Computed values

DD-r²SCAN + one-dimensional multiphonon theory with HSE06 coupling run on monoclinic hafnium oxide (P2₁/c), Fᵢ, spin magnetic moments of 1 and 0 μB in charge states 0 and -1, respectively, metastable in charge state -1 (remark: the host also self-traps holes; from an extrapolated curve; such values missed their lab check badly, and real capture can be far faster) finished: direct multiphonon hole capture cross-section at 300 K, charge state -1 = 2.2e-15 cm²